methylated a-SiO$_2$ (SiOCH model) with 2.8 Si-CH$_3$ and 1.4 OH per nm², reaction HexSH → C6H13S* + H* (by S-H scission, opening one of the surface's Si-O bonds; HexSH = hexanethiol), at a gas pressure of 10 Pa, in a 1.45 nm² simulation cell; transition-state theory on HSE06-D3(BJ)//r2SCAN+rVV10 (remark: r2SCAN+rVV10 missed its lab check on sticking probabilities; one patch of a glass that a learned potential made; the product can fall back, so it assumes a further step that takes 1 s; the slab may have a lower form; with estimated vibrations); log10 of the site-normalised net rate (s⁻¹) at 150 °C, parallel reactions not considered: -24.6; log10 of the site-normalised net rate (s⁻¹) at 250 °C, parallel reactions not considered: -22.7; log10 of the site-normalised net rate (s⁻¹) at 350 °C, parallel reactions not considered: -21.5; log10 of the site-normalised net rate (s⁻¹) at 450 °C, parallel reactions not considered: -20.5